With r²SCAN, we obtain for Nb₂Fe₃Ge (space group R3̄m, #166) an average volume per atom of 14 Å3/atom.

With r2SCAN+rVV10, we obtain for KBr2F (space group P4/mmm) an average volume per atom of 27 Å3/atom.

With r²SCAN, we obtain for Au₆ZnGa₂ (space group C2/m, #12) an average volume per atom of 18 Å3/atom.

Calculations on TlAgRuF6 (space group C2) with r²SCAN yield an average volume per atom of 18 Å3/atom.

With r²SCAN, we obtain for Ta5FeRu6 (space group Immm) an average volume per atom of 15 Å3/atom.

With r²SCAN, we obtain for V₄Cr₃Ru (space group Pmmm, #47) an average volume per atom of 13 Å3/atom.

With r²SCAN, we obtain for HfAlSi (space group Cmcm, #63) an average volume per atom of 17 Å3/atom.

With r2SCAN+rVV10, we obtain for Sb6O5F8 (space group P1) an average volume per atom of 17 Å3/atom.